DFT results

gaseous ZrCl3(OSiMe3), name: trichloro(trimethylsiloxo)zirconium
functional: binary-encounter-Bethe (BEB) theory on Hartree-Fock orbitals with an ωB97M-V threshold
remark: not checked against measurements; Hartree-Fock's electronic state may differ from DFT's
total electron-impact ionization cross section at the peak: 24.9 Å²
electron ionization (EI) cross-section peak energy: 75 eV

gaseous In(C5Me5), name: (pentamethylcyclopentadienyl)indium
functional: binary-encounter-Bethe (BEB) theory on Hartree-Fock orbitals with an ωB97M-V threshold
remark: not checked against measurements
total electron-impact ionization cross section at the peak: 28.8 Å²
electron ionization (EI) cross-section peak energy: 72 eV